Simulation summary

alpha-quartz germanium dioxide (space group P3121, trigonal), interstitial Au atom / DFT-HSE06 / distance from the Au atom to its nearest neighbour, O (charge +3) 1.93 Å / distance from the Au atom to its nearest neighbour, O (charge +2) 2.02 Å / distance from the Au atom to its nearest neighbour, O (charge +1) 2.04 Å / distance from the Au atom to its nearest neighbour, Ge (charge -1) 2.29 Å